ordered Sn0.5Si0.5C3 [Amm2] / r²SCAN+rVV10 / volume 15.7 Å³ per atom
TiTa4Mn5 [P4/mmm] / DFT-r2SCAN / volume 13.9 Å³ per atom
Li7 Pt1 [Fm-3m], (001)-plane biaxial strain: +3% / MS-B86bl / volume 15.6 Å³ per atom
Ru1 Se1 Te1 Ti6 [P-6] / DFT-r2SCAN / volume 16.9 Å³ per atom